* hexagonal lanthanum oxide, substitutional F impurity at the O site complexed with a substitutional N impurity at the O site, charge -1, spin 1/2, on the O site with 6 La at a mean 2.73 Å and the O site with 4 La at a mean 2.39 Å, about Cs symmetry, nucleus: La with 1 N at 2.33 Å, 5 O at 2.35 to 2.89 Å and 1 F at 2.82 Å, 3.73 Å from the atom with the most spin, mean of 2 alike: HSE06 (remark: hardly checked against measurements for such a metal; this charge is never the stable one; the defect's images may have set the spin's place; the orbital term is left out, and may be large; the isotropic part lacks core polarization) smallest-magnitude principal value of the HFC tensor A(¹³⁹La) -9.49 MHz, middle eigenvalue of the ¹³⁹La hyperfine interaction tensor (ordered by absolute value) -13.8 MHz, ¹³⁹La A-tensor principal component (largest in magnitude) -16.4 MHz